First-principles data

monoclinic ZrO₂ (P2₁/c), N_O–Nb_Zr center, charge +1, spin 1/2, on the O site with 3 Zr at a mean 2.09 Å, about C1 symmetry, nucleus: Zr with 6 O at 2.03 to 2.27 Å and 1 N at 2.25 Å, 2.25 Å from the atom with the most spin | HSE (remark: hardly checked against measurements for such a metal; this charge is never the stable one; the isotropic part is numerically unsure by about 3 MHz; the isotropic part lacks core polarization) | ⁹¹Zr isotropic hyperfine coupling constant: 8.24 MHz